{"compound": "BCl3 on rutile SnO2(110) with a fluorinated surface of 4.7 terminal and 4.7 bridging F per nm²", "system": "molecularly adsorbed at 0.78 per nm²", "method": "r2SCAN+rVV10", "remark": "at best metastable, as a reacted form is lower in r2SCAN+rVV10", "shortest nonbonded distance from adsorbate B to surface F [Å]": 2.72, "largest change in B-Cl bond length on adsorption [Å]": 0.009}